- ScTaC2 (R-3m): DFT (r2SCAN) E_f -0.8 eV per atom
- cubic Tl2SnCl6 (Fm-3m): DFT (r2SCAN) E_f -1.2 eV per atom